Calculated properties

Formula, Space group, Theory, Result
Ca3Cd3PdO8, R-3m, r²SCAN shifted to the HSE06 gap, static index of refraction (electronic only) 2.06; electronic part of the relative permittivity (εel) 4.26; index of refraction n for 589 nm light 2.13; optical birefringence (λ → ∞) 0.049; birefringence (λ = 589 nm) 0.056; νd 21
Ba4Ag2N, "I4/mmm, #139", DFT-r2SCAN, unscreened free-electron (Drude) plasma energy 2.28 eV; lowest unscreened intraband plasma energy over electric-field directions 1.62 eV; energy of the lowest-lying plasmon 3.87 eV; width of the transparent window on the high-energy side of the plasmon 0.00 eV; solar absorptance of an opaque sample 56 %; visible light transmittance of a 10 nm film 53 %